First-principles data

1. TaMo₃ in No. 71: r²SCAN Im ε_inter at ħω = 0.5 eV 44, Im ε_inter at ħω = 0.75 eV 29, Im ε_inter at ħω = 1 eV 34, Im ε_inter at ħω = 1.25 eV 35, Im ε_inter at ħω = 1.5 eV 32, Im ε_inter at ħω = 2 eV 27